With DFT (PBE), we obtain for IrWO4 (space group Cmmm, No. 65) (remark: doubtful: it includes the strain energy of another functional's geometry) a formation enthalpy of -1.3 eV per atom. Calculations on P replacing O (site 2 of 3) in Mg4CaO5 (space group R-3m, No. 166) (6.67% P-doped) with DFT (PBEsol) yield a M_tot per cell of 1 μ_B and a largest local magnetic moment (spin contribution) of 0.305 μ_B. With r2SCAN meta-GGA, we obtain for a neutral vacant Si site (next to 6 Ni, 1 Pd and 2 Ru) in Ni3PdRu4Si4 (space group Pm, No. 6) (relative to the pure elements, supercell of 24 atoms) a formation energy of 3.4 eV. Calculations on GaCa4LiAs4 (space group Cm, No. 8) with HSE06@PBE yield a computed bandgap energy of 0.8 eV. With HSE06@PBE, we obtain for the (010) surface of SiGeO4 (space group Cmmm, No. 65) (6.2 Å thick layer) a computed Eg (direct) of 4.074 eV. With MS2, we obtain for Cd12S10TeSe (space group P1, No. 1) an average electron effective mass of 0.14 m₀. With revPBE+D3(BJ), we obtain for a neutral N vacancy (site 2 of 8) in GeSi2N4 (space group Pm) (28-atom cell, from the pure elements) (remark: doubtful: it includes the strain energy of another functional's geometry) a formation energy of 3.4 eV. Calculations on TiAl (space group Amm2) with rSCAN (remark: doubtful: it includes the strain energy of another functional's geometry) yield a ΔH_mix from the P63/mmc end members Ti and Al of -321.2 meV/atom. Calculations on the (11-20) surface of Al2GaInP4 (space group P3m1, No. 156) (3.9 Å thick layer) with DFT (PBE) (remark: doubtful: it includes the strain energy of another functional's geometry) yield a specific surface energy of 0.6 J/m2. Calculations on a sheet of Hf3ZrS5Se3 (space group Pm) (2 layers) with PBE+D3(BJ) yield an electron affinity (EA) of 5.3 eV. With PBE+D3(BJ), we obtain for a two-dimensional crystal of VHfS4 (space group P2/m, No. 10) (1-layer-thick film) a cleavage energy of 0.5 J/m2. Calculations on AlGaNAs (space group Pmm2, No. 25) with PBE+D3(BJ) yield a density of states N(E) averaged over approximately EF ± 0.4 eV of 0.147 states/eV per atom.